DFT results

| Formula | Symmetry | experiment | Method | Remark | ΔHf [eV per atom] |
|---|---|---|---|---|---|
| Y3Pd2Ga3Ge | P-62m, no. 189 | - | PBEsol | - | -0.83 |
| calcium metasilicate-walstromite | - | formation enthalpy -1631.5 kJ/mol (wollastonite, 298 K, assessed for consistency with phase equilibria) | LDA | doubtful: it includes the strain energy of another functional's geometry | -3.41 |
| TaAg2Pt2 | Cm, no. 8 | - | HSE06 | - | -0.30 |
| tin monotelluride (SnTe) | P63/mmc, no. 194 | SnTe (Fm-3m): formation enthalpy -60.7 kJ/mol (298 K) | HSE06 | doubtful: it includes the strain energy of another functional's geometry | -0.20 |
| V6CrOsRu4 | Immm, no. 71 | - | r2SCAN+rVV10 | - | -0.30 |
| Nb6CN2 | P-31m, no. 162 | - | r2SCAN+SOC | doubtful: it includes the strain energy of another functional's geometry | -0.92 |
| BaIrSO | P21/m | - | MACE-MPA-0 (machine-learned potential) | doubtful: it relaxed to a cell whose proportions differ from the given one's by over 8% | -1.30 |
| NiFe | I41/amd, no. 141 | - | PBEsol | - | -0.01 |